Simulation summary

| Crystal | Space group | Functional | Result |
|---|---|---|---|
| BaMg6AgAu3 | Amm2 | r2SCAN meta-GGA | density 6.790 g/cm³; mean distance to the nearest neighbour 2.834 Å; lattice constant a 4.416 Å; lattice constant b 7.965 Å; lattice constant c 13.65 Å; mean distance from Ag to its 8 nearest neighbours 2.909 Å |
| ordered NaInAs0.25P0.75 | P1, #1 | HSE06 hybrid DFT | mean distance from As to its 7 nearest neighbours 2.914 Å |